First-principles data

formula & space group & case & theory & remark & result \\
\hline
α-cristobalite SiO2(101) with 4.9 single silanols per nm² & - & reaction O-Hf(C5H5)(NMe2)(OH)* + H2O → O-Hf(C5H5)(OH)2* + HNMe2 (co-reactant's ligand exchange; following O-H* + HfCp(NMe2)3 → O-Hf(C5H5)(NMe2)2* + HNMe2 and then O-Hf(C5H5)(NMe2)2* + H2O → O-Hf(C5H5)(NMe2)(OH)* + HNMe2; the grafted Hf is bonded to one O of the surface), 1.63 nm² cell & ωB97M-V//r2SCAN+rVV10 & not checked against measurements & adsorption energy before reaction (negative if bound) -0.66 eV; reaction energy (from the separated reactants to the separated products) -0.55 eV; reaction energy (from the separated reactants to the adsorbed products, before desorption) -1.39 eV; desorption energy of the gaseous product 0.84 eV \\
aqueous cleavage of the Sn-O bond of Sn(OH)3-OZn(OH)(H2O)2 (a cluster model of an oxide of In, Ga, Zn or Sn, such as IGZO or ITO) by H2O2 (keeping its O-O bond) & - & 3 added explicit waters, c(etchant) = 1 mol/L, via initial addition of the new group to the metal & ωB97M-V/C-PCM//B3LYP-D4 & this method missed its lab check; includes the metal's uptake of water; the metal may hold too few waters; forms with a further bridge, which can be much lower, were left out & Gibbs energy of the reactant complex relative to the separated reactants (25 °C) -96.7 kJ/mol; Gibbs energy of the first transition state relative to the separated reactants (Sn-O forms and H transfer, 25 °C) -72.5 kJ/mol; Gibbs energy of the first intermediate relative to the separated reactants (with the bond whole and a new group other than water on the metal, 25 °C) -114.6 kJ/mol; Gibbs energy of the second transition state relative to the separated reactants (2 H transfers, 25 °C) -44.8 kJ/mol; Gibbs energy of the second intermediate relative to the separated reactants (with the bond whole and a new group other than water on the metal, 25 °C) -57.2 kJ/mol; Gibbs energy of the third transition state relative to the separated reactants (Sn-O breaks, 25 °C) -57.1 kJ/mol \\
carbon impurity at the (11-23)[1-100] symmetric tilt boundary in hexagonal close-packed ruthenium & - & solute coverage of one atom per 0.83 nm² & r2SCAN meta-GGA & this method missed its lab check & segregation energy from an interstitial site in bulk Ru (negative if bound) (most stable site) -1.21 eV \\
Co(0001) bearing 4.8 terrace Br per nm² & - & etch step *CoBr + *Br → CoBr2(g) (the Co is an adatom, and takes Br from the terrace), surface unit cell of 0.84 nm² & RPBE//r2SCAN+rVV10 & not checked against measurements; the open-shell product is less sure & reaction energy (to the separated products) 1.64 eV; desorption energy of the gaseous product (from its lowest adsorbed form found) 1.69 eV \\
NH3-induced Si–O bond scission in Si(OSiH3)2(CH3)–OSiH3 (low-k OSG cluster model) in water & - & 3 additional explicit water molecules, 1 M etchant, associative mechanism & LC-ωPBE-D3(BJ)/SMD//B3LYP-D4 & this method missed its lab check; the change with temperature is unreliable & log10 of the Eyring rate per bond in s⁻¹ (80 °C, 1 mol/L of etchant) -8.8 \\
gas-phase reaction SnEt4 + NH3 → SnEt3(NH2) + C2H6 & - & - & ωB97M-V//PBE0-D3(BJ) & not checked against measurements & reaction enthalpy at 298 K -23.3 kJ/mol; Gibbs energy of reaction at 298 K and 1 bar -30 kJ/mol; Gibbs energy of reaction at 500 K and 1 bar -35 kJ/mol; Gibbs energy of reaction at 700 K and 1 bar -40 kJ/mol \\
4H-carborundum & - & complex of a P-on-C substitution and a F-on-C substitution (P_C–F_C), 4H polytype, charge +2, on the C site with 4 Si at 1.89 Å, atom: P with 4 Si at 2.16 to 2.22 Å, part of the defect & HSE06 ΔSCF on r2SCAN geometries & such values missed their lab check, which had only other elements & core-level P 2p binding-energy shift (relative to P on Si's site at charge +1) -2.61 eV \\
aqueous oxidation of the Si-Si bond of Si(GeH3)2(OH)-SiH3 (a cluster model of SiGe) by HO2⁻ & - & 1 M etchant, +3 explicit H2O, multi-step oxidation & r2SCAN-D4/SMD//B3LYP-D4 & this method missed its lab check & Gibbs energy barrier at 25 °C (largest rise from the reactants or any minimum reached first) 41.2 kJ/mol; log10 of the Eyring rate per bond in s⁻¹ (25 °C, 1 mol/L of etchant) 5.6 \\
Ir_5 on bare wz-ZnO(10-10) & - & minimum-energy configuration found, non-reacted with the surface & r2SCAN+rVV10 & this method missed its lab check; a larger cell may hold a lower, longer shape; rests on an intact structure that is metastable against reacting with the surface; the flat form isn't level & binding energy per atom against isolated adatoms (positive if bound) 2.25 eV; energy to detach one atom as an isolated adatom 2.96 eV; energy per atom relative to the bulk metal 2.57 eV; binding energy per atom against free atoms (positive if bound) 5.01 eV; energy to split into adsorbed clusters of 3 and 2 atoms 3.07 eV \\
vacancy-compensated Nd-doped Pca2₁ ZrO2, Nd on 6.25% of cation sites and vacancies on 1.56% of O sites & - & (111) growth plane, 0% biaxial strain, disorder represented by a single quasi-random Zr30Nd2O63 supercell & r2SCAN meta-GGA & not checked against measurements & lattice constant a 5.306 Å; lattice constant b 5.098 Å; lattice constant c 5.142 Å \\
Mo(110)-(2×1)-O (θ = 1/2, 3-fold hollow sites) & - & N atom (bonded to 2 C and Hf) of intact adsorbed HfCp(NMe2)3, adsorbed at an areal density of 0.89/nm² & PBEsol ΔSCF on r2SCAN+rVV10 geometries & not checked against measurements; at best metastable, as a reacted form is lower; the hole is probably overscreened in this small cell & core-level N 1s binding-energy shift (relative to N bonded to 2 C and Hf in gaseous HfCp(NMe2)3, after adding the adsorbate-free surface's work function) 0.25 eV \\
reaction of Si(OH)3-NH2 (SiN cluster model) with liquid water to break the Si-N bond & - & microsolvated by 6 additional waters, in pure water, associative channel, not the lowest located & PBE0-D3(BJ)/SMD//B3LYP-D4 & this method missed its lab check; ωB97M-V's Si-N barriers are far below those from measured etch rates & Gibbs energy barrier at 25 °C (largest rise from the reactants or any minimum reached first) 41.1 kJ/mol \\
cubic GaP (gallium monophosphide) & #216 & substitutional Y on the Ga site at the (111) intrinsic stacking fault, net charge 0, measured from its energy on the bulk site & PBEsol on rescaled r2SCAN geometries (VASP) & not checked against measurements & site energy (0.4 Å from the fault's middle towards the cation face, in hexagonal stacking) -0.179 eV; site energy (2.8 Å from the fault's middle towards the anion face, in hexagonal stacking) -0.065 eV \\
RhBe & Pm-3m & r2SCAN structure & r2SCAN + Boltzmann transport with a constant relaxation time & this method missed its lab check on Hall coefficients for a constant mean free path & ordinary weak-field Hall coefficient at 295 K (negative if electron-like) 1.11 ×10⁻¹⁰ m³/C \\
the gas-phase ion-pair formation e⁻ + AlFBr2 → AlBr2⁺ + F⁻ + e⁻ & - & - & B2GP-PLYP-D3(BJ)//ωB97X-D3(BJ) & not checked against measurements & thermochemical threshold energy at 0 K 10.65 eV \\
amorphous InGaZnO4 & - & Ga atom (bonded to 4 O; 3.87 Å from the defect) at an O vacancy holding one H (charge +1; as H on metal; the missing O was bonded to 1 In, 2 Ga and 1 Zn; nearest metals Ga at 1.8 Å, Zn at 2.1 Å, In at 2.3 Å, Ga at 2.3 Å and Ga at 3.4 Å) & r2SCAN meta-GGA & such values missed their lab check; a learned potential made the glass & quadrupole coupling C_Q of ⁷¹Ga 27.6 MHz; field-gradient asymmetry η 0.49 \\
tetragonal VAl3 (vanadium trialuminide) & #139 & (101) surface, outer planes as cut: Al/Al/V/Al at depths of 0.0/0.9/1.7/2.6 Å, axes: 3.8 × 3.8 × 8.3 Å & optB88-vdW//rev-vdW-DF2 & not checked against measurements & work function 4.0 eV \\
rock-salt magnesium monoxide & - & Rh-on-Mg substitution (Rh_Mg) & HSE06 hybrid DFT & - & distance from the Rh atom to its nearest neighbour, O (charge -1) 2.28 Å; displacement of the Rh atom from the lattice site (charge -1) 0.00 Å \\
wurtzite AlN with Ca on 4.17% of the cation sites and Ti on 4.17% of the cation sites & - & stress-free, one quasi-random Al44Ca2Ti2N48 cell & HSE06 hybrid DFT & - & longitudinal sound speed along c at open circuit 10.49 km/s \\
the reaction NH* + O* → OH* + N* on Si-terminated CoSi2(111) precovered with 5.4 SiCl per nm² & - & 1.12 nm² cell & r2SCAN+rVV10//rev-vdW-DF2 & the same calculation in rev-vdW-DF2 missed its lab check on clean surfaces' barriers; the products may have a lower form, or attract; only an estimate, as no saddle converged; the top lies below the separated reactants or products & reverse activation barrier from the separately adsorbed products -0.27 eV \\
beta1-AlCu3 & #225 & - & TASK & not checked against measurements; the lattice has imaginary phonons at 295 K in one or more functionals & ballistic conductance per area (across the (001) plane) 1.02 ×10¹⁵ S/m²; ballistic conductance per area (across the (110) plane) 1.01 ×10¹⁵ S/m²; ballistic conductance per area (across the (111) plane) 1.07 ×10¹⁵ S/m²; ballistic conductance per area (mean over all planes) 1.04 ×10¹⁵ S/m² \\
Er-doped zinc-blende AlN (8.33% of cations replaced) & - & cell and ions relaxed to zero stress, single Al44Er4N48 SQS cell & DFT (PBEsol) & not checked against measurements & lattice constant a 4.443 Å \\
e + Ru(O)H2 → H + Ru(O)H+ + 2e (dissociative ionization, gas phase) & - & - & r2SCAN-D4//ωB97X-D3(BJ) & not checked against measurements; a ground state's spin is unsure & thermochemical threshold energy at 0 K 12.06 eV \\
β-Si3N4 & P63/m & C on N's site next to interstitial O, charge -1, on the N site with 3 Si at 1.73 to 1.74 Å, atom: Si with 3 N at 1.72 to 1.74 Å and 1 C at 1.84 Å, 1.8 Å from the defect & PBEsol ΔSCF on r2SCAN geometries & such values missed their lab check; the frozen core may make Si's shifts 10 to 20% too large & core-level Si 2p binding-energy shift (relative to the perfect crystal) -1.18 eV \\
gaseous In(iPr)3⁻ & - & doublet, anion of: triisopropylindium & ωB97X-D3(BJ) & - & Hirshfeld charge on the In atom 0.16 e; Hirshfeld charge on each isopropyl ligand -0.38 e; Hirshfeld spin population on the In atom 0.69; Hirshfeld spin population on each isopropyl ligand 0.11 \\
amorphous In2O3 & - & O atom (bonded to 4 In; 3.33 Å from the defect) at interstitial H (charge -1; as H on metal; nearest metals In at 1.7 Å, In at 2.0 Å, In at 3.0 Å, In at 3.1 Å and In at 3.1 Å) & r2SCAN meta-GGA & not checked against measurements; a learned potential made the glass; usually not the lowest form at this charge; includes a lasting rearrangement of the glass; without the cell's charged background, about 0.2 eV higher per unit of positive charge; with the core hole its sign may differ & initial-state O 1s binding-energy shift (relative to its element's mean in the defect-free film) -0.11 eV; initial-state O 1s binding-energy shift (relative to the same atom without the defect) 0.09 eV \\
HI on clean anatase TiO2(101) & - & coverage 0.86 per nm², reacted: split into I (on Ti) and H (on O), 1 I-H bond opened & rev-vdW-DF2//r2SCAN+rVV10 & not checked against measurements; other products may be lower & reactive adsorption energy from the gas (negative if exothermic) -0.89 eV \\
F in place of one W atom in the top plane of the W(110) surface & - & F relaxes off the site & RPBE on rescaled rev-vdW-DF2 geometries & the same calculation in rev-vdW-DF2 missed its lab check on pure metals; metastable, as the impurity lies lower away from the site & substitution energy (F taken from gaseous HF minus ½ H2, W returned to solid W) 0.39 eV; segregation energy (from the like site 4.4 Å deep, negative if this site is favored) -4.65 eV \\
N vacancy with added 2 F near the interface of Al2O3 on GaN(0001) & - & Ga-face GaN(0001)/Al2O3, interface no. 1, 1.5 Å on the GaN side & r2SCAN meta-GGA & one site in one model; the defect moves or rebonds away from this site; includes a wider rearrangement of the stack; not checked against measurements & binding energy (positive if bound) relative to 2 free F atoms (charge +1 before and after) 8.85 eV; binding energy (positive if bound) relative to 2 free F atoms (Fermi level at the VBM of GaN) 7.11 eV; binding energy (positive if bound) relative to 2 free F atoms (Fermi level at mid-gap of GaN) 8.85 eV; binding energy (positive if bound) relative to 2 free F atoms (Fermi level at the CBM of GaN) 8.85 eV \\
HfO2 on In-terminated InAs(001) & - & model's 11 O atoms bonded to two Hf and one In in the amorphous HfO2 in a stack & PBEsol on HSE06 geometries & atoms' shifts narrowly missed their lab check; one small model of the interface & mean initial-state O 1s binding-energy shift (relative to the mean line inside the amorphous HfO2) -0.02 eV; lowest initial-state O 1s binding-energy shift (relative to the mean line inside the amorphous HfO2) -0.40 eV; highest initial-state O 1s binding-energy shift (relative to the mean line inside the amorphous HfO2) 0.26 eV \\
HfSiO4 & I41/amd & Y on Hf's site, in its lowest form at each charge & HSE06 hybrid DFT & not checked against measurements & relaxation volume (charge -1, Fermi level at the valence band top) 9.0 Å³; relaxation volume (charge -1, Fermi level at the conduction band bottom) 5.1 Å³; slope of the formation energy with tensile biaxial strain in the (001) plane (charge -1, Fermi level at the valence band top) -175 meV/%; slope of the formation energy with tensile strain under uniaxial stress along [100] (charge -1, Fermi level at the valence band top) -83 meV/% \\
α-Al2O3(0001) slab with a fluorinated surface holding 15.3 F per nm² & - & reaction Al* + 3 F* + 3 HNMe2(g) → Al vacancy + Al(NMe2)3(g) + 3 HF(g) at a top Al atom (originally bonded to 3 O and 3 F), surface unit cell of 1.37 nm² & HSE06-D3(BJ)//r2SCAN+rVV10 & r2SCAN+rVV10 missed its lab check on which materials etch; the last uptake includes an O atom's return to its site & overall reaction energy per atom removed 7.58 eV \\